Simulation summary

HSE06 on r2SCAN+rVV10 geometries predicts that Al,Si-codoped m-Hf0.5Zr0.5O2 (P21/c), 6.25% Al and 3.12% Si per cation site, compensating V_O on 1.56% of O sites (stress-free, one quasi-random Zr15Hf14Al2SiO63 cell) (remark: not checked against measurements) has a theoretical VBM–CBM gap (counting any defect levels) of 5.41 eV.

harmonic transition-state theory on rev-vdW-DF2 gives the reaction CCNC* → C2* + CN* on Al/Co-terminated CoAl(110) (remark: this method missed its lab check on barriers) a log10 of the rate constant of the forward reaction in s⁻¹ at 200 °C of 4.1, a log10 of the rate constant of the forward reaction in s⁻¹ at 300 °C of 5.6 and a log10 of the rate constant of the forward reaction in s⁻¹ at 400 °C of 6.6.

LAK on r2SCAN geometries predicts that a Zn atom (bonded to 5 O; to 4 O without the defect; 3.72 Å from the defect) at an O vacancy holding one H (charge +1; as H on metal; the missing O was bonded to 2 In and 1 Zn; nearest metals In at 1.8 Å, Zn at 1.9 Å, In at 2.1 Å, In at 3.3 Å and Zn at 3.4 Å) in amorphous In-Ga-Zn oxide (In:Ga:Zn = 3:1:1) (remark: such values missed their lab check; a learned potential made the glass; includes a lasting rearrangement of the glass) has an electric quadrupole interaction constant C_Q(⁶⁷Zn) of -17.4 MHz.

scalar-relativistic PBE0 predicts that an isolated neutral Ca–La atom pair (lowest electronic state found, relative to the separate atoms) (remark: not checked against measurements) has an interatomic potential at 2 Å of 4.277 eV, an interatomic potential at 2.2 Å of 1.875 eV, an interatomic potential at 2.4 Å of 0.756 eV, an interatomic potential at 2.6 Å of 0.045 eV and an interatomic potential at 2.8 Å of -0.345 eV.

r2SCAN on r2SCAN+rVV10 geometries gives one H2 molecule in hydrogenated amorphous silicon carbide (a-SiC:H, 42 at.% H, Si40C44H60 cell) (at one cell's bottleneck, in a ring of 12 Si and 12 C atoms, centred 1.54 Å from the nearest atom of the undisturbed glass, closest contact H to H 1.50 Å) (remark: not checked against measurements; the glass is a bond-switching model) an activation energy of permeability (peak of the lowest-barrier path across the glass, gas-phase reference) of 0.93 eV and an Ea for diffusion (highest transition state on the easiest route through the glass vs. the most stable site) of 0.85 eV.

HSE06 predicts that N on Te's site in free-standing monolayer 2H-MoTe2 (remark: a lower bound, as the guest's own compounds aren't counted; not checked against measurements) has a formation energy of the neutral defect under Mo-rich conditions, with μ_N referenced to N2 gas of 0.77 eV and a formation energy of the neutral defect under Te-rich conditions, with μ_N referenced to N2 gas of 1.27 eV.

optB88-vdW//rev-vdW-DF2 predicts that the reaction MoO2Cl2* → MoO2Cl* + Cl* on Mo(110) precovered with 7.1 NH per nm² (1.12 nm² cell) (remark: the same calculation in rev-vdW-DF2 missed its lab check on clean surfaces' barriers; the layer rearranges into a higher form than its reference, and a lower one may exist; an adsorbed state may be short-lived; it may split as it lands; the layer has a lower arrangement that the search missed; the search may have missed a lower arrangement of the layer) has a barrier height from the adsorbed reactant to the transition state of 0.26 eV.

r2SCAN ΔSCF on HSE06 geometries gives an O atom (bonded to 4 Hf at 2.11 to 2.33 Å; 6.0 Å into the amorphous HfO2 from the interface) in a stack of all-amorphous HfO2-on-InGa3Zn2O8 stack (remark: atoms' shifts narrowly missed their lab check; one small model of the interface; includes this model's interface dipole) an O 1s binding energy shift relative to the average inside the amorphous InGa3Zn2O8 of -1.10 eV.